Simulation summary

atomic Al adsorbed on Al-terminated θ-CuAl2(001) precovered with 10.9 Al per nm², 1.46 nm² cell
functional: rev-vdW-DF2
remark: this method missed its lab check on clean surfaces; an adsorbed state may be short-lived
formation energy (against Al(s)): -0.09 eV
change in adsorption energy from the clean surface (positive if weaker): -0.15 eV